Relaxed structures from a DFT study of the aqueous cleavage of the Si-O bond of SiF-O at a corner of the prism Si6O9, on the edge between its two triangles, whose other corners bear H (a cluster model of SiO2) by HF with H3O⁺; 3 further explicit waters, its parts already together

They can include metastable forms and fragments. Learned potentials proposed many of the starting structures.

The reactants' complex (2 F, 15 H, 13 O and 6 Si atoms, charge +1, singlet), relaxed in B3LYP-D4 in a continuum of water:
36
pbc="F F F"
F -3.318 -0.546 0.312
Si -1.846 -1.096 0.128
O -1.198 -0.429 -1.219
Si -0.067 -1.073 -2.262
O 1.409 -0.683 -1.692
Si 2.356 -0.914 -0.381
O 2.442 -2.521 -0.065
Si 1.542 -3.516 0.886
O 0.354 -4.17 -0.028
Si -0.874 -3.68 -0.984
O -0.274 -2.695 -2.156
O -1.86 -2.701 -0.088
O 0.853 -2.524 2.005
Si 0.534 -0.917 2.011
O 1.586 -0.247 0.925
O -0.982 -0.693 1.428
F -2.708 2.954 0.68
O 1.346 2.585 0.907
O -0.97 2.656 2.255
O 0.569 3.028 -1.645
O -1.788 2.282 -1.593
H -0.258 -0.561 -3.611
H 3.666 -0.313 -0.59
H 2.342 -4.566 1.501
H -1.595 -4.821 -1.53
H 0.658 -0.317 3.331
H -2.179 2.575 -0.707
H 2.078 3.113 1.265
H -1.917 2.832 1.408
H 1.627 1.65 0.974
H -0.957 3.377 2.905
H -0.087 2.679 1.789
H 0.933 2.878 -0.733
H 1.087 2.459 -2.237
H -0.761 2.618 -1.63
H -1.741 1.299 -1.558

The products' complex (2 F, 15 H, 13 O and 6 Si atoms, charge +1, singlet), relaxed in B3LYP-D4 in a continuum of water:
36
pbc="F F F"
F 0.614 1.498 -1.454
Si -0.927 1.304 -1.748
O -1.205 -0.065 -2.552
Si -2.339 -1.26 -2.347
O -1.593 -2.617 -1.865
Si -1.1 -3.442 -0.543
O -2.069 -3.034 0.721
Si -1.888 -1.921 1.918
O -2.576 -0.52 1.428
Si -3.049 0.318 0.124
O -3.301 -0.696 -1.14
O -1.781 1.289 -0.368
O -0.274 -1.701 2.092
Si 1.008 -2.076 1.131
O 0.409 -2.955 -0.127
O 1.62 -0.662 0.618
F -1.344 2.56 -2.625
O 3.359 2.601 -0.25
O -0.499 2.822 1.747
O 3.433 -0.079 -1.133
O 1.791 1.714 1.636
H -3.082 -1.485 -3.58
H -1.149 -4.874 -0.821
H -2.507 -2.359 3.163
H -4.221 1.129 0.423
H 1.986 -2.879 1.866
H -0.485 3.774 1.555
H 4.172 3.044 0.043
H 3.543 0.871 -0.905
H 2.948 3.208 -0.888
H 1.645 0.763 1.315
H 4.303 -0.482 -0.988
H 2.343 -0.553 -0.084
H -1.044 2.423 1.042
H 2.38 2.148 0.935
H 0.876 2.193 1.661

An intermediate (2 F, 15 H, 13 O and 6 Si atoms, charge +1, singlet), relaxed in B3LYP-D4 in a continuum of water:
36
pbc="F F F"
F -2.467 1.062 -1.953
Si -0.995 0.667 -1.38
O 0.12 -0.247 -2.195
Si 0.896 -1.669 -2.053
O 2.176 -1.479 -1.043
Si 2.492 -1.047 0.495
O 1.638 -2.001 1.521
Si 0.144 -1.847 2.185
O -0.95 -2.54 1.196
Si -1.426 -2.326 -0.365
O -0.166 -2.707 -1.348
O -1.757 -0.745 -0.589
O -0.147 -0.219 2.233
Si 0.45 1.024 1.318
O 1.906 0.482 0.738
O -0.523 1.325 0.068
F -0.405 2.069 -2.226
O -2.797 0.448 3.1
O -3.778 -0.013 0.865
O 3.373 2.327 -0.825
O 2.041 2.303 -2.904
H 1.365 -2.169 -3.34
H 3.925 -1.109 0.754
H 0.075 -2.436 3.517
H -2.575 -3.191 -0.618
H 0.625 2.218 2.138
H 1.07 2.184 -2.662
H -3.146 -0.139 3.79
H -2.998 -0.268 0.255
H -3.387 0.195 1.837
H -4.193 0.794 0.51
H -1.849 0.218 3.006
H 3.426 3.216 -0.436
H 2.907 1.769 -0.165
H 2.622 2.319 -1.994
H 2.31 1.528 -3.429

An intermediate (2 F, 15 H, 13 O and 6 Si atoms, charge +1, singlet), relaxed in B3LYP-D4 in a continuum of water:
36
pbc="F F F"
F -1.119 3.294 -0.301
Si -0.347 1.963 0.329
O -0.809 0.93 -0.897
Si -2.345 0.357 -1.149
O -2.266 -1.272 -1.054
Si -1.71 -2.366 0.025
O -2.547 -2.219 1.428
Si -2.289 -1.316 2.779
O -3.089 0.102 2.631
Si -2.917 1.393 1.642
O -3.245 0.927 0.097
O -1.325 1.799 1.637
O -0.675 -0.987 2.771
Si 0.476 -1.035 1.617
O -0.151 -1.951 0.397
O 0.786 0.495 1.049
F 1.066 2.731 0.324
O 3.215 1.62 -1.965
O 1.199 0.088 -2.532
O 3.22 0.895 0.689
O 1.775 -2.226 -1.718
H -2.886 0.756 -2.442
H -1.789 -3.711 -0.528
H -2.705 -2.014 3.988
H -3.799 2.471 2.073
H 1.736 -1.593 2.095
H 1.992 0.699 -2.343
H 4.005 1.459 -2.507
H 3.747 0.089 0.814
H 3.016 2.566 -2.07
H 1.448 -0.881 -2.226
H 3.331 1.146 -0.26
H 1.832 0.679 0.901
H 0.447 0.392 -1.958
H 1.15 -2.356 -0.976
H 1.571 -2.927 -2.358
